| compound | symmetry | method | formation energy from the elements [eV atom⁻¹] | observed |
|---|---|---|---|---|
| Cu2Mo3Se4 | No. 2 | DFT (r2SCAN) | -0.46 | - |
| Cu3Au4Al7O14 | R-3m | DFT (r2SCAN) | -2.17 | - |
| PdAl4F15 | C2/c | DFT (r2SCAN) | -3.37 | - |
| Hf3AsN3 | P-31m | hybrid DFT (HSE06) | -1.45 | - |
| SiC | No. 166 | DFT (r2SCAN) | -0.16 | SiC (β, cubic, F-43m): formation enthalpy = -65.3 kJ/mol (298 K) |
| LiSc2Ti2N5 | No. 5 | hybrid DFT (HSE06) | -1.69 | - |
| CaTi4Sn3O12 | No. 2 | DFT (r2SCAN) | -2.72 | - |
| HfTa2N2Se2 | No. 164 | DFT (r2SCAN) | -1.32 | - |